Formula, Symmetry, Functional, Interband ε2 (3 eV), Interband ε2 (5 eV)
tetragonal Mg2WPt9, #123, r²SCAN, 20, 5.9